Simulation summary

Ba$_2$Ru$_3$O$_{10}$ (C2/m, no. 12) / r²SCAN shifted to the HSE06 gap / static refractive index n(0): 2.87 / high-frequency dielectric constant: 8.23 / 589 nm refractive index: 3.43 / long-wavelength refractive-index anisotropy: 0.496 / Δn(589 nm): 1.222 / lowest photon energy with direct absorption coefficient α$_{dir}$ ≥ 1 μm⁻¹: 1.49 eV
Tl3Al7S12 (P21) / r²SCAN shifted to the HSE06 gap / static refractive index n(0): 2.21 / high-frequency dielectric constant: 4.86 / 589 nm refractive index: 2.30 / long-wavelength refractive-index anisotropy: 0.038 / Δn(589 nm): 0.046 / V-number: 17
C5H4N2O7U (P21/c) / r²SCAN+rVV10 shifted to the HSE06 gap / static refractive index n(0): 1.81 / high-frequency dielectric constant: 3.28 / 589 nm refractive index: 1.85 / long-wavelength refractive-index anisotropy: 0.234 / Δn(589 nm): 0.261 / V-number: 28
KMgAuSe$_2$ (Cmme, no. 67) / r²SCAN+rVV10 shifted to the HSE06 gap / static refractive index n(0): 2.31 / high-frequency dielectric constant: 5.32 / 589 nm refractive index: 2.45 / long-wavelength refractive-index anisotropy: 0.060 / Δn(589 nm): 0.037 / V-number: 12
HfSnF6 (Fm-3m) / r²SCAN shifted to the HSE06 gap / static refractive index n(0): 1.51 / high-frequency dielectric constant: 2.27 / 589 nm refractive index: 1.53 / V-number: 35 / lowest photon energy with direct absorption coefficient α$_{dir}$ ≥ 1 μm⁻¹: 5.77 eV / calculated absorption onset relative to the band gap: 0.00 eV
RbTlGeS3 (C2/m) / r²SCAN+rVV10 shifted to the HSE06 gap / static refractive index n(0): 2.28 / high-frequency dielectric constant: 5.21 / 589 nm refractive index: 2.43 / long-wavelength refractive-index anisotropy: 0.176 / Δn(589 nm): 0.209 / V-number: 10
ZrV$_2$O$_6$ (Cm, no. 8) / r²SCAN+U shifted to the HSE06 gap / static refractive index n(0): 2.25 / high-frequency dielectric constant: 5.06 / 589 nm refractive index: 2.34 / long-wavelength refractive-index anisotropy: 0.143 / Δn(589 nm): 0.173 / V-number: 17
K(HF)(H2PO4) (P21/c) / r²SCAN shifted to the HSE06 gap / static refractive index n(0): 1.48 / high-frequency dielectric constant: 2.19 / 589 nm refractive index: 1.49 / long-wavelength refractive-index anisotropy: 0.050 / Δn(589 nm): 0.051 / V-number: 94
Ag$_3$Sb$_3$O$_6$(PO$_4$)$_2$ (P2$_1$/c, no. 14) / r²SCAN shifted to the HSE06 gap / static refractive index n(0): 1.87 / high-frequency dielectric constant: 3.48 / 589 nm refractive index: 1.90 / long-wavelength refractive-index anisotropy: 0.032 / Δn(589 nm): 0.038 / lowest photon energy with direct absorption coefficient α$_{dir}$ ≥ 1 μm⁻¹: 3.12 eV
Fr$_2$HgCl$_4$ (I4/mmm, no. 139) / r²SCAN+rVV10 shifted to the HSE06 gap / static refractive index n(0): 1.81 / high-frequency dielectric constant: 3.28 / 589 nm refractive index: 1.86 / long-wavelength refractive-index anisotropy: 0.001 / Δn(589 nm): 0.010 / V-number: 20
MnFe$_2$Sb$_2$(PO$_4$)$_6$ (R$\bar{3}$, no. 148) / r²SCAN+U shifted to the HSE06 gap / static refractive index n(0): 1.71 / high-frequency dielectric constant: 2.92 / 589 nm refractive index: 1.74 / long-wavelength refractive-index anisotropy: 0.012 / Δn(589 nm): 0.014 / V-number: 33
SrMo(BO$_3$)$_2$ (R$\bar{3}$, no. 148) / r²SCAN+U shifted to the HSE06 gap / static refractive index n(0): 1.91 / high-frequency dielectric constant: 3.65 / 589 nm refractive index: 2.18 / long-wavelength refractive-index anisotropy: 0.120 / Δn(589 nm): 0.217 / lowest photon energy with direct absorption coefficient α$_{dir}$ ≥ 1 μm⁻¹: 2.08 eV
Tl$_2$PuSbTe$_4$ (P2/m, no. 10) / r²SCAN+rVV10 shifted to the HSE06 gap / static refractive index n(0): 3.74 / high-frequency dielectric constant: 14.0 / 589 nm refractive index: 5.09 / long-wavelength refractive-index anisotropy: 0.145 / Δn(589 nm): 0.441 / lowest photon energy with direct absorption coefficient α$_{dir}$ ≥ 1 μm⁻¹: 1.56 eV
AgBi$_5$Nb$_4$O$_{18}$ (Cm, no. 8) / r²SCAN shifted to the HSE06 gap + spin-orbit coupling / static refractive index n(0): 2.34 / high-frequency dielectric constant: 5.50 / 589 nm refractive index: 2.43 / long-wavelength refractive-index anisotropy: 0.040 / Δn(589 nm): 0.043 / V-number: 21
NiAl$_2$O$_4$ (Imma, no. 74) / r²SCAN+U shifted to the HSE06 gap / static refractive index n(0): 1.78 / high-frequency dielectric constant: 3.18 / 589 nm refractive index: 1.80 / long-wavelength refractive-index anisotropy: 0.004 / Δn(589 nm): 0.005 / V-number: 49; vs experiment: NiAl2O4 (Fd-3m): refractive index 1.875 (at 589 nm)
GaMo$_4$Te$_8$ (F$\bar{4}$3m, no. 216) / r²SCAN+rVV10 shifted to the HSE06 gap / static refractive index n(0): 3.93 / high-frequency dielectric constant: 15.4 / 589 nm refractive index: 4.47 / lowest photon energy with direct absorption coefficient α$_{dir}$ ≥ 1 μm⁻¹: 0.78 eV / calculated absorption onset relative to the band gap: 0.03 eV / lowest photon energy with direct absorption coefficient α$_{dir}$ ≥ 10 μm⁻¹: 1.84 eV
RbZnTiCl6 (C2) / r²SCAN+U+rVV10 shifted to the HSE06 gap / static refractive index n(0): 1.73 / high-frequency dielectric constant: 3.01 / 589 nm refractive index: 1.77 / long-wavelength refractive-index anisotropy: 0.027 / Δn(589 nm): 0.034 / V-number: 27
SrZnF6 (P-1) / r²SCAN shifted to the HSE06 gap / static refractive index n(0): 1.82 / high-frequency dielectric constant: 3.31 / 589 nm refractive index: 2.12 / long-wavelength refractive-index anisotropy: 0.724 / Δn(589 nm): 1.155 / lowest photon energy with direct absorption coefficient α$_{dir}$ ≥ 1 μm⁻¹: 2.34 eV
YCl$_4$ (C2/m, no. 12) / r²SCAN+rVV10 shifted to the HSE06 gap / static refractive index n(0): 1.63 / high-frequency dielectric constant: 2.66 / 589 nm refractive index: 1.65 / long-wavelength refractive-index anisotropy: 0.103 / Δn(589 nm): 0.111 / V-number: 40
RbSrRuO$_3$ (C2/m, no. 12) / r²SCAN shifted to the HSE06 gap / static refractive index n(0): 2.21 / high-frequency dielectric constant: 4.87 / 589 nm refractive index: 2.43 / long-wavelength refractive-index anisotropy: 0.413 / Δn(589 nm): 0.519 / lowest photon energy with direct absorption coefficient α$_{dir}$ ≥ 1 μm⁻¹: 2.28 eV
ReTeS (F$\bar{4}$3m, no. 216) / r²SCAN shifted to the HSE06 gap + spin-orbit coupling / static refractive index n(0): 3.91 / high-frequency dielectric constant: 15.3 / 589 nm refractive index: 4.45 / lowest photon energy with direct absorption coefficient α$_{dir}$ ≥ 1 μm⁻¹: 0.93 eV / calculated absorption onset relative to the band gap: 0.48 eV / lowest photon energy with direct absorption coefficient α$_{dir}$ ≥ 10 μm⁻¹: 1.57 eV
MgCd$_2$ZnTe$_4$ (I$\bar{4}$, no. 82) / r²SCAN+rVV10 shifted to the HSE06 gap / static refractive index n(0): 2.58 / high-frequency dielectric constant: 6.66 / 589 nm refractive index: 2.90 / long-wavelength refractive-index anisotropy: 0.014 / Δn(589 nm): 0.017 / lowest photon energy with direct absorption coefficient α$_{dir}$ ≥ 1 μm⁻¹: 2.17 eV
PdS$_2$O$_6$F$_2$ (P$\bar{3}$, no. 147) / r²SCAN+rVV10 shifted to the HSE06 gap / static refractive index n(0): 1.64 / high-frequency dielectric constant: 2.68 / 589 nm refractive index: 1.66 / long-wavelength refractive-index anisotropy: 0.083 / Δn(589 nm): 0.092 / V-number: 37
CuInHfSeS$_2$ (Cmcm, no. 63) / r²SCAN shifted to the HSE06 gap / static refractive index n(0): 3.09 / high-frequency dielectric constant: 9.52 / 589 nm refractive index: 3.49 / long-wavelength refractive-index anisotropy: 0.145 / Δn(589 nm): 0.301 / lowest photon energy with direct absorption coefficient α$_{dir}$ ≥ 1 μm⁻¹: 1.59 eV